DFT results

Sr_Pb at the 180° (110) domain wall in tetragonal PbTiO3, SrTiO3-clamped a and b axes, net charge 0 on the defect, crystal coordinates (0, 0, 0) in the non-polar parent cell, defect density on the wall 1 per 91 Å² by PBEsol on r2SCAN+rVV10 geometries (remark: not checked against measurements) -> domain-wall binding energy of the defect (positive = bound) 0.077 eV, magnitude of ΔE between the domains on either side of the wall 0.000 eV
O vacancy at the 180° domain wall on (010) in polar orthorhombic (Pca2₁) HfO2, with the tetragonal pattern kept and the polar layers in register, at -2% biaxial strain across the polar axis, charge 0, defect at (0.25, 0.75, 0.25) of the non-polar parent's cell, 3-fold O site, one defect per 52 Å² of wall by r2SCAN+rVV10 (remark: not checked against measurements) -> domain-wall binding energy of the defect (positive = bound) 0.068 eV, magnitude of ΔE between the domains on either side of the wall 0.000 eV
Zr in place of Hf at the 180° domain wall on (010) in polar orthorhombic (Pca21) Hf0.5Zr0.5O2, with the tetragonal pattern kept and the polar layers in register, cations ordered in planes that alternate along c, at -1% biaxial strain across the polar axis, charge 0, defect at (0, 0, 0) of the non-polar parent's cell, one defect per 53 Å² of wall by r2SCAN+rVV10 (remark: not checked against measurements) -> domain-wall binding energy of the defect (positive = bound) 0.028 eV, magnitude of ΔE between the domains on either side of the wall 0.000 eV
La(Hf) substitutional point defect at the 180° domain wall with (010) wall plane in FE orthorhombic Pca2_1 Hf0.5Zr0.5O2, tetragonal pattern conserved, polar layers in registry, cation order in alternating planes along c, ε_biax = -1% perpendicular to the polar axis, q = -1, defect at (0, 0, 0) in fractional coordinates of the non-polar parent cell, 53 Å² of wall per defect by HSE06 on r2SCAN+rVV10 geometries (remark: not checked against measurements; the wall slides freely from some places; the wall is held partway through a step, so it depends on the defects' spacing; uncorrected for its images' field, which can attract the wall) -> domain-wall binding energy of the defect (positive = bound) 0.312 eV